Simulation summary

Calculations on AlCu in P6/mmm (uniaxial strain ∥ [1-100]: +2.4%) with HSEsol (remark: doubtful) yield a strain energy per atom of 2.357 meV per atom.

Calculations on Sr3NF3 in Pm-3m with DFT (PBEsol) yield a reciprocal of the direction-averaged inverse hole effective mass of 0.518 m₀, a VRH shear modulus G of 41.95 GPa, an E_Hill of 103.5 GPa, a C11 of 142.9 GPa and a C12 of 25.71 GPa.

With PET-OMat-S (machine-learned potential), we obtain for Cd₂HgZnTe₄ in Pm a VRH shear modulus G of 14.26 GPa, an E_Hill of 37.69 GPa, a frequency of the highest optical mode at Γ in the computed cell of 151.3 cm⁻¹, an alloy formation enthalpy from the Amm2 parent compounds Cd₃ZnTe₄ and Hg₃ZnTe₄ of 1.398 meV per atom, a Voigt-Reuss-Hill Poisson ratio ν_VRH of 0.322 and a longitudinal acoustic velocity (polycrystalline average) of 3.010 km s⁻¹.

Calculations on Sr₂P₂O₇ in C2/m (+3.38% [001]/[010] shear strain) with DFT (PBEsol) yield a strain energy per atom of 1.688 meV per atom and a shearing stress (τ) of 1.089 GPa.

With HSE06 hybrid DFT, we obtain for SrMgScPt₂ in F222 a DOS near EF (about ±0.4 eV) of 0.403 states/eV per atom.

With r2SCAN meta-GGA, we obtain for W2CoPt in Pmm2 an electron-phonon interaction constant lambda of 0.285 and an electronic mean free path at T = 300 K of 8.552 nm.

Calculations on Mg2Hg3Zn3S8 in P3m1 with DFT (PBEsol) yield a formation energy from the elements of -0.71 eV atom⁻¹.

With HSE06 hybrid DFT, we obtain for Be3ZnSe4 in P-43m (+0.5% biaxial strain in the (110) plane) a computed bandgap energy of 3.56 eV.